anatase cell of 8 TiO2 units with dysprosium replacing 1 of the titanium atoms and 1 H in the interstices, energetically preferred among sampled configurations, mechanically free, P1 structure by r2SCAN+rVV10 (remark: not checked against measurements; 4f levels left out) → share of O in the valence band edge 0.96, share of Ti in the conduction band edge 0.97
LaYbO3 perovskite, cell and ions fully relaxed at 0 GPa, Pnma by r2SCAN+rVV10 (remark: not checked against measurements; 4f levels left out) → share of O in the valence band edge 0.81, share of Yb in the valence band edge 0.14, share of La in the valence band edge 0.05, share of La in the conduction band edge 0.67, share of Yb in the conduction band edge 0.31